| compound | case | functional | remark | bond length Cl-Zr [Å] | height above the adsorbate-free surface's top heavy atom [Å] |
|---|---|---|---|---|---|
| amorphous Si$_{2}$N$_{2}$O with surface densities of 1.7 NH$_{2}$, 3.4 OH and 3.4 NH per nm² | Cl atom (bonded to Zr; one of 4 alike) of intact adsorbed ZrCl4, surface coverage 0.85 nm⁻² | r2SCAN+rVV10 | one small patch, and a learned potential made the glass; the surface is metastable, as it has a lower form | 2.35 | 2.6 |